- H interstitial in amorphous In-Ga-Zn-O (In:Ga:Zn = 2:1:1), 171-atom model no. 3: r2SCAN + transition-state theory (remark: a learned potential made the glass; the activation energy is too high, to judge by measurements) activation energy of the defect's diffusivity (charge +1, 100 to 400 °C) 1.20 eV, log10 of the diffusivity's Arrhenius prefactor in cm²/s (charge +1, 100 to 400 °C) -1.2
- H interstitial in amorphous In-Al-Zn-O (In:Al:Zn = 3:1:2), 154-atom model no. 4: HISS + transition-state theory with r2SCAN prefactors (remark: a learned potential made the glass; the activation energy is too high, to judge by measurements on In-Ga-Zn oxides) activation energy of the defect's diffusivity (charge +1, 100 to 400 °C) 1.30 eV, log10 of the diffusivity's Arrhenius prefactor in cm²/s (charge +1, 100 to 400 °C) -2.2
- interstitial hydrogen in amorphous indium tin oxide (In:Sn = 5:1), averaged across samples: HISS + transition-state theory with r2SCAN prefactors (remark: a learned potential made the glass; the activation energy is too high, to judge by measurements on In-Ga-Zn oxides) activation energy of the defect's diffusivity (charge +1, 100 to 400 °C) 1.42 eV